| Formula | Space group | Case | Functional | Remark | Result |
|---|---|---|---|---|---|
| tetragonal AuPbSeF | P4/nmm | with the lattice vectors of AgPbSeF | LDA+U | - | computed Eg (direct) 0.800 eV |
| rhombohedral CsRhS2 (cesium rhodium sulfide) | R3m | - | vdW-DF3-opt1 | - | computed Eg (direct) 1.211 eV |
| tetragonal LiBSe2 | I-42d | ε_[001] = -1.5%, uniaxial | DFT-HSE06 | - | computed Eg (direct) 2.774 eV; directionally averaged hole effective mass (harmonic mean) 0.371 m₀; median optical transition energy E_med 7.154 eV; E_strain 0.490 meV/atom; uniaxial normal stress (compression negative) -0.560 GPa |
| trigonal GaAl2As3 (gallium aluminum arsenide) | P3m1 | - | DFT-PBEsol | - | computed Eg (direct) 1.048 eV |
| orthorhombic C4H10N2O2 | Pnma | - | revPBE0 | - | computed Eg (direct) 6.997 eV |
| orthorhombic InAlSbAs | Pmm2 | - | TASK | - | computed Eg (direct) 1.334 eV |
| tetragonal Pb2ZrO4 (lead zirconium oxide) | I4/mmm | with the lattice vectors of Ba2ZrO4 | DFT-r2SCAN | - | computed Eg (direct) 2.197 eV |
| rhombohedral zinc zirconate | R3c | with the lattice vectors of ZnTiO3 | DFT-r2SCAN | - | computed Eg (direct) 4.809 eV |
| BaYSe2H | P4/mmm | - | DFT (LDA) | - | computed Eg (direct) 1.687 eV |
| monoclinic C8H20AuF6N4P | C2/m | at p = 1 GPa | HSE06+D3 | doubtful: the k-points may have missed a band edge, or a crossing of bands | computed Eg (direct) 4.834 eV |
| orthorhombic Ga4AlInN6 (gallium aluminum indium nitride) | Cmmm | ε_[001] = -0.8%, uniaxial | DFT-HSE06 | - | computed Eg (direct) 2.644 eV; E_strain 0.553 meV/atom; uniaxial normal stress (compression negative) -2.087 GPa |
| triclinic HgGaBr4 (mercury gallium bromide) | P-1 | ε_biax = +3% in the (001) plane | r2SCAN+D3(BJ) | - | computed Eg (direct) 2.838 eV |